SiO2(101) (α-cristobalite) terminated by 2.4 OH and 2.4 trimethylsilyloxy groups per nm², band of the umbrella of CH3 bonded to Si (the higher in wavenumber of 2 such; 2 modes per cell) at the reacting site after the step O-H* + HfCl4 → O-HfCl3* + HCl, 1.6 nm² cell
functional: DFT (PBEsol)
remark: not checked against measurements; one of several forms of this termination; the product may have lower forms
integrated IR absorption intensity per cell, polarised along the surface normal: 13 km/mol